First-principles data

Crystal & Symmetry & System & Method & Result \\
\hline
NiRhF6 & No. 148 & - & DFT-PBEsol & near-Fermi-level density of states (DOS, window half-width ≈ 0.2 eV) 0.738 states/eV per atom; maximum local spin moment 1.730 μ_B \\
Ti6CrSb2 & No. 38 & uniaxial [001] strain of +2%, laterally clamped & DFT-r2SCAN & near-Fermi-level density of states (DOS, window half-width ≈ 0.2 eV) 1.005 states/eV per atom \\
NiAgCu6 & No. 10 & P = 7.5 GPa & mBEEF & near-Fermi-level density of states (DOS, window half-width ≈ 0.2 eV) 0.338 states/eV per atom \\
BaCaMn4As4 & Pm & +1% biaxial strain in the (001) plane & DFT-HSE06 & near-Fermi-level density of states (DOS, window half-width ≈ 0.2 eV) 0.153 states/eV per atom; maximum local spin moment 4.171 μ_B \\